{"formula": "single gas-phase pair of neutral Sr and Ta atoms", "case": "lowest electronic state found, spin-unrestricted", "xc": "scalar-relativistic MP2", "remark": "unlike r2SCAN's", "number of unpaired electrons (nα − nβ) at r = 1.2 Å": 1, "number of unpaired electrons (nα − nβ) at r = 1.8 Å": 1, "number of unpaired electrons (nα − nβ) at r = 2 Å": 1}
{"formula": "clean Co(0001) surface", "case": "reaction aniline → NHPh* + H* (by N-H scission), 0.84 nm² cell", "xc": "r2SCAN+rVV10", "remark": "this method missed its lab check on barriers", "ETS − EIS, with the adsorbed state as initial state (IS) [eV]": 0.90, "transition-state energy relative to the separated reactants [eV]": -1.19}
{"formula": "single Re atom on freestanding pristine monolayer MoS2 in the 1H phase", "xc": "r2SCAN+rVV10", "remark": "not checked against measurements; the top is a crossing of two electronic states; a trap on the path costs more to leave; assumes that the spin changes freely", "Eb for penetration through the sheet, from the landing site [eV]": 1.50}
{"formula": "PtCl(CO)2 + CH3Cl abstraction channel of the gas-phase PtCl2(CO)2 + CH3 reaction", "xc": "PBE0-D3(BJ)//ωB97X-D3(BJ)", "remark": "the same calculation in ωB97M-V missed its lab check on transition metals' reaction enthalpies; strong spin-orbit coupling is left out", "enthalpy change from reactants to products at 298 K [kJ mol⁻¹]": -30.6}
{"formula": "clean (110)-oriented NiAl surface", "case": "surface Al atom (bonded to 6 Ni and 4 Al, and to O of the adsorbate; level with the adsorbate-free surface's top heavy atom) beside intact adsorbed hexafluoroacetylacetone (enol), coverage 1.08 per nm²", "xc": "PBEsol ΔSCF on r2SCAN+rVV10 geometries", "remark": "its lab check passed, but had no case like this; its calibration, in a metal, may not carry over", "BE(Al 2p3/2) relative to the Fermi edge with single-line experimental calibration [eV]": 72.85}
{"formula": "the reaction CHC(O)CH2O* → CHC(O)CHO* + H* on Cu(111)", "xc": "optB88-vdW//rev-vdW-DF2", "remark": "the same calculation in rev-vdW-DF2 missed its lab check", "transition-state energy relative to the adsorbed reactant [eV]": 1.17}
{"formula": "wurtzite GaN", "sg": "P63mc", "case": "Al on Ga's site next to interstitial N, charge +2, spin 1/2, about C1 symmetry, nucleus: Ga with 4 N at 1.88 to 2.12 Å, 2.62 Å from the atom with the most spin", "xc": "HSE06", "⁶⁹Ga quadrupole coupling constant [MHz]": 80.9, "η": 0.07, "local spin population from Voronoi analysis [electrons]": 0.021, "spin-up minus spin-down s occupation in the atom's PAW sphere [electrons]": 0.002, "site-projected net spin of p character (PAW sphere) [electrons]": 0.015, "integrated d spin density inside the atomic PAW sphere [electrons]": 0.006}
{"formula": "fluorite-type NiSi2", "case": "substitutional Nb on the Ni site", "xc": "PBEsol", "remark": "not checked against measurements", "hydrostatic strain-induced shift in formation energy at ΔV/V = -1.5% [meV]": 202, "hydrostatic strain-induced shift in formation energy at ΔV/V = +1.5% [meV]": -194, "change in defect formation energy at -2% biaxial strain in the (001) plane [meV]": 211, "change in defect formation energy at +2% biaxial strain in the (001) plane [meV]": -101, "change in defect formation energy at -1% strain under uniaxial stress along [100] [meV]": 30, "change in defect formation energy at +1% strain under uniaxial stress along [100] [meV]": -15}
{"formula": "aqueous oxidation of the Ge-Ge bond of GeH3-GeH3 (a cluster model of germanium) by H2O2", "case": "3 further explicit waters, etchant at 1 mol/L, one-step oxidation", "xc": "ωB97M-V/SMD//B3LYP-D4", "remark": "this method missed its lab check; probably too high, as this functional overestimates saddles with a long O-O bond", "Gibbs energy of the transition state relative to the separated reactants (2 Ge-O bonds form, Ge-Ge breaks, O-O breaks and 4 H transfers, 25 °C) [kJ/mol]": 183.1}
{"formula": "solid Si2I6", "case": "molecular crystal, space group R-3, 1 formula unit per primitive cell", "xc": "rev-vdW-DF2", "average Si-I bond distance [Å]": 2.464, "mean Si-Si bond length [Å]": 2.346, "shortest I···I contact between neighboring molecules [Å]": 4.13}
{"formula": "single Mn adatom on α-cristobalite SiO2(101) with 4.9 single silanols per nm²", "case": "unreacted with the surface", "xc": "HSE06+D3(BJ)//r2SCAN+rVV10", "remark": "the same calculation in r2SCAN+rVV10 missed its lab check; the program warned about an electronic state", "Eb = E_slab + E_atom − E_slab+atom [eV]": 0.46}
{"formula": "Ag", "sg": "No. 225", "xc": "PBEsol on rescaled r2SCAN geometries", "remark": "not checked against measurements", "bulk Sharvin conductance per unit area in the [110] direction at 300 K [×10¹⁵ S/m²]": 0.925}
{"formula": "F atom loss from gas-phase CF3OCF=CF2 to form CF3OCCF2", "case": "parent molecule: perfluoro(methyl vinyl ether)", "xc": "CCSD(T)//ωB97X-D3(BJ)", "remark": "not checked against measurements", "bond dissociation energy at 0 K [eV]": 5.24}
{"formula": "amorphous Na2Si2O5 with one added Al atom", "case": "charge 0, mean over cells", "xc": "r2SCAN", "remark": "a learned potential made the glass; charge or spin leaves the guest in some cells; a saddle is unconfirmed", "atoms-in-molecules charge of Al at the migration TS [e]": 0.99, "transition-state total magnetic moment for migration [μB]": 1, "nearest-neighbor distance of Al at the transition state of migration [Å]": 1.79, "host strain energy at the saddle point of the hop [eV]": 6.04}
{"formula": "Si", "case": "O interstitial neighboring the O interstitial, in its lowest form at each charge", "xc": "DD-r2SCAN", "minimum principal component of the elastic dipole tensor for q = 0 (positive = expansive) [eV]": 4.6, "middle principal value of the elastic dipole tensor Pij at q = 0 (positive = expands the crystal) [eV]": 12.1, "largest principal value of the elastic dipole tensor in charge state 0 (positive for lattice expansion) [eV]": 19.9}
{"formula": "CaSi2", "sg": "No. 166", "case": "stoichiometric crystal", "xc": "RPBE + transition-state theory with r2SCAN vibrations", "remark": "the same calculation in r2SCAN missed its lab check on diffusion in compounds; a lower path may exist", "Arrhenius activation energy of the basal-plane mass-transport diffusion coefficient of Ca (not the tracer coefficient) at 300 °C [eV]": 1.92, "log10 D of Ca (D in cm²/s, net transport, not tracer) at 100 °C, perpendicular to the c axis": -26.4, "log10 D of Ca (D in cm²/s, net transport, not tracer) at 300 °C, perpendicular to the c axis": -17.3, "log10 D of Ca (D in cm²/s, net transport, not tracer) at 400 °C, perpendicular to the c axis": -14.8}
{"formula": "TiO2(s)", "sg": "I41/amd", "case": "etch reaction TiO2(s) + 4 Hacac(g) → Ti(acac)4(g) + 2 H2O(g)", "xc": "ωB97M-V//r2SCAN+rVV10", "remark": "only r2SCAN+rVV10 has a lab check's verdict", "overall reaction energy per removed atom [eV]": 0.73}
{"formula": "fluorinated wurtzite ZnO(10-10) with 11.9 F/nm²", "case": "reaction Zn* + 2 F* + 2 PEt3(g) → Zn vacancy + ZnF2(PEt3)2(g) at a top Zn atom (originally bonded to 4 F and 1 O), 1.34 nm² cell", "xc": "rev-vdW-DF2//r2SCAN+rVV10", "remark": "not checked against measurements; the surface is metastable, as it has a lower form", "overall reaction energy per removed atom [eV]": 0.20}
{"formula": "Si0.5Ge0.5(100)-(2×1):H with one H per dimer atom", "case": "surface Si atom (bonded to H, Si and Ge, and to N of the adsorbate; level with the adsorbate-free surface's top heavy atom) beside reacted Sn(NMe2)4 (split into C6H18N3Sn (on Ge) and C2H6N (on Si)), coverage 0.82 per nm²", "xc": "PBEsol ΔSCF on r2SCAN+rVV10 geometries", "remark": "its lab check passed, but had no case like this; one random arrangement of the alloy; other products may be lower", "Si 2p3/2 core-level binding energy (CLBE, from the surface's pre-adsorption vacuum level, aligned to one measured peak) [eV]": 104.48, "silicon 2p3/2 core-electron binding energy shift (ΔCEBE) from the same level in the substrate [eV]": 0.40}
{"formula": "B19 AuCd", "sg": "Pmma", "xc": "r2SCAN", "remark": "not checked against measurements", "squared Drude plasma frequency (ħω_p)² along a [eV²]": 85.0, "ħ²ω_p² (Drude, E ∥ b) [eV²]": 77.8, "cc component of the squared intraband plasma frequency, (ħω_p,cc)² [eV²]": 75.9}
{"formula": "sp²-bonded amorphous BN", "case": "one He atom, at one cell's bottleneck, in a ring of 8 B and 8 N atoms, centred 2.03 Å from the nearest atom of the undisturbed glass, closest contact He to B 2.17 Å", "xc": "rev-vdW-DF2 on r2SCAN+rVV10 geometries", "remark": "not checked against measurements; the glass is a bond-switching model", "permeation barrier (highest point on the lowest-barrier path through the glass, relative to the free gas) [eV]": 0.44, "diffusion barrier (highest point on the lowest-barrier path through the glass, relative to the lowest-energy site) [eV]": 0.46}
{"formula": "substitutional F at the O site in a-InGaZnO with In:Ga:Zn = 1:2:1", "case": "at an O site originally bonded to Ga at 1.95 Å, Ga at 1.98 Å, Zn at 2.03 Å, In at 2.16 Å", "xc": "HSE06", "remark": "a learned potential made the glass; not checked against measurements; one site in one model; the ion has left its site, so it's more like an interstitial near a neutral vacancy; includes a lasting rearrangement of the glass", "transition level (+/−) below Ec [eV]": -0.74}
{"formula": "monoclinic HfO2", "sg": "P21/c", "case": "interstitial F next to interstitial H, net spin 0 μB at charge 0 and 1 μB at charge -1", "xc": "DD-r2SCAN", "remark": "one charge is never the lowest (negative U); such values missed their lab check", "reorganization energy in charge state 0, from the optimized geometry of charge state -1 [eV]": 1.08, "Huang–Rhys S of the final charge state 0 after a vertical transition at the geometry of charge state -1": 28, "effective phonon frequency ħΩ for charge state 0 in the 0/-1 configuration coordinate diagram [meV]": 32, "effective phonon frequency ħΩ for charge state -1 in the 0/-1 configuration coordinate diagram [meV]": 29}
{"formula": "OH-terminated amorphous InGaZnO4 (6.9 OH/nm²)", "case": "reaction O-Ti(OiPr)3* + H2O → O-Ti(OH)(OiPr)2* + iPrOH (co-reactant's ligand exchange; following O-H* + Ti(OiPr)4 → O-Ti(OiPr)3* + iPrOH; the grafted Ti is bonded to one O and one OH of the surface), 1.16 nm² cell", "xc": "RPBE//r2SCAN+rVV10", "remark": "r2SCAN+rVV10 missed its lab check on barriers; one patch of a glass that a learned potential made", "surface reaction barrier from the adsorbed reactant, E_act [eV]": 0.77, "transition-state energy relative to the separated reactants [eV]": 0.19, "ΔE‡_rev (adsorbed products) [eV]": 0.78, "overall kinetic barrier for reaction and desorption (largest cumulative climb between any state and a later one) [eV]": 0.77}
{"formula": "H2S on clean monoclinic WO3(001)", "case": "coverage 0.92 per nm², intact", "xc": "r2SCAN+rVV10", "net charge of the adsorbed species by Bader partitioning [e]": 0.13, "change in vacuum level on adsorption [eV]": -0.33}
{"formula": "thermal ALD of rhodium on Rh(111) with RhCp(CO)2 as the precursor and H2O as the co-reactant", "case": "doses: 10 Pa for 2 s then 100 Pa for 10 s, with 5 s purges", "xc": "a mean-field microkinetic model on optB88-vdW//rev-vdW-DF2 (worse than guessing on published processes)", "remark": "this model missed its lab check; the model has no sink for the precursor's carbon, so any that stays limits growth; self-limited growth, with solid C favoured", "net Rh gain per ALD cycle at a substrate temperature of 400 °C [atoms/nm²]": 0.94}
{"formula": "RhSn2", "sg": "No. 140", "case": "r2SCAN structure", "xc": "PBEsol", "areal ballistic conductance for transport normal to the (001) plane [×10¹⁵ S/m²]": 0.433, "areal ballistic conductance for transport normal to the (100) plane [×10¹⁵ S/m²]": 0.551, "areal ballistic conductance for transport normal to the (110) plane [×10¹⁵ S/m²]": 0.531, "areal ballistic conductance for transport normal to the (101) plane [×10¹⁵ S/m²]": 0.483, "areal ballistic conductance for transport normal to the (111) plane [×10¹⁵ S/m²]": 0.496}
{"formula": "the aqueous equilibrium [TaO(OH)4(H2O)]⁻ + C2H2O4 ⇌ [Ta(C2O4)(OH)4]⁻ + 2 H2O", "case": "ligand, in any protonation state: oxalate", "xc": "r2SCAN-D4/SMD//B3LYP-D4 with 12 explicit outer waters", "remark": "not checked against measurements, and ωB97M-V/SMD's mean absolute error on binding constants is 1.8 log units", "log_10 K (25 °C)": 13.7}
{"formula": "monoclinic ZrO2", "sg": "P21/c", "case": "Al on Zr's site next to interstitial H, charge 0", "xc": "r2SCAN", "remark": "such values missed their lab check", "initial-state shift in O 1s core-electron binding energy (ΔCEBE) from its perfect-crystal value, for a single atom 3.0 Å from the defect center [eV]": -0.05, "initial-state shift in O 1s core-electron binding energy (ΔCEBE) from its perfect-crystal value, for a single atom 3.1 Å from the defect center [eV]": 0.05, "O 1s binding energy shift from the defect-free crystal in the initial-state approximation, for one atom 3.2 Å from the defect centre (lower value of 2 site types at this distance) [eV]": -0.01, "initial-state chemical shift of the oxygen 1s binding energy, referenced to the perfect lattice, for the atom with the higher value of 2 distinct kinds lying 3.2 Å from the centre of the defect [eV]": 0.08, "initial-state shift in O 1s core-electron binding energy (ΔCEBE) from its perfect-crystal value, for a single atom 3.5 Å from the defect center [eV]": 0.08}
{"formula": "4-layer MoSe2 slab with the stacking sequence AbA BcB CbC AcA", "case": "sites lettered from the bottom, anions in capitals", "xc": "HSE06 on r2SCAN+rVV10 geometries", "remark": "not checked against measurements", "mean on-site electrostatic potential of layer 2 with respect to that of layer 1 (layers labeled from the bottom) [mV]": -38.3, "mean on-site electrostatic potential of layer 3 with respect to that of layer 2 (layers labeled from the bottom) [mV]": 0.0, "mean on-site electrostatic potential of layer 4 with respect to that of layer 3 (layers labeled from the bottom) [mV]": 38.3}
{"formula": "amorphous indium-zinc oxide (1:1 In:Zn)", "case": "O atom (bonded to 4 In; 3.32 Å from the defect) at interstitial H (charge +1; as a hydroxyl; nearest metals Zn at 2.4 Å, In at 2.5 Å, Zn at 2.6 Å, In at 2.7 Å and Zn at 2.7 Å)", "xc": "r2SCAN", "remark": "not checked against measurements; a learned potential made the glass; includes a lasting rearrangement of the glass; without the cell's charged background, about 0.2 eV higher per unit of positive charge; with the core hole its sign may differ", "O 1s BE shift (initial state only) vs. mean O BE of the defect-free film [eV]": -0.06, "initial-state oxygen 1s core-electron binding energy minus that of the same atom without the defect [eV]": 0.10}
{"formula": "3C-CSi", "sg": "No. 216", "case": "substitutional B on the Si site, 3C polytype, charge 0, spin 1/2, about C3v symmetry, nucleus: Si with 4 C at 1.88 to 1.91 Å, 4.9 Å from the atom with the most spin, mean of 3 alike", "xc": "r2SCAN on HSE06 geometries", "remark": "the isotropic part lacks core polarization", "²⁹Si isotropic hyperfine coupling constant [MHz]": -4.82, "²⁹Si anisotropic hyperfine parameter b (with A∥ = a + 2b) [MHz]": -2.33}